1. gaseous LaH(iPr)2, name: hydridodiisopropyllanthanum: ωB97M-V//ωB97X-D3(BJ) C 2p contribution to the hole orbital after ionisation without geometry relaxation 65 %, H 1s contribution to the hole orbital after ionisation without geometry relaxation 14 %, La 5d contribution to the hole orbital after ionisation without geometry relaxation 12 %, √⟨r²⟩ of the orbital emptied upon vertical ionization 2.5 Å
2. gaseous ZrCl3(hfac), name: trichloro(hexafluoroacetylacetonato)zirconium: ωB97M-V//ωB97X-D3(BJ) C 2p contribution to the hole orbital after ionisation without geometry relaxation 54 %, O 2p contribution to the hole orbital after ionisation without geometry relaxation 34 %, Cl 3p contribution to the hole orbital after ionisation without geometry relaxation 7 %, √⟨r²⟩ of the orbital emptied upon vertical ionization 1.9 Å